{"formula": "Sr₂Mg₂PdPtSi₄", "sg": "C222", "case": "(100)-plane biaxial strain: +1.5%", "xc": "DFT (r2SCAN)", "N(E) within ~0.2 eV of EF [states/eV per atom]": 0.307, "E_strain [meV/atom]": 4.600, "mean biaxial stress (tension positive) [GPa]": 2.518}
{"formula": "ordered GaP₀.₂As₀.₈", "sg": "I4̄m2", "xc": "PET-MAD-S 1.6 (machine-learned potential)", "C44 [GPa]": 53.76, "Hill-averaged Poisson ratio": 0.236, "hardness (Vickers, empirical estimate) [GPa]": 6.327, "longitudinal sound speed in the polycrystalline material [km s⁻¹]": 4.891, "transverse elastic wave velocity in the polycrystal [km s⁻¹]": 2.877, "θD^el [K]": 337.4}
{"formula": "LiTlO", "sg": "R3̄m", "xc": "DFT (LDA)", "C33 [GPa]": 62.77, "C44 [GPa]": 20.56, "Hill-averaged Poisson ratio": 0.262}
{"formula": "NdCuP₂", "sg": "I4̄m2", "xc": "PET-OMat-S (machine-learned potential)", "isotropic shear modulus μ (Hill approximation) [GPa]": 60.99, "E_VRH [GPa]": 151.0, "C11 [GPa]": 173.3, "C12 [GPa]": 74.81, "C13 [GPa]": 55.36, "C33 [GPa]": 151.3}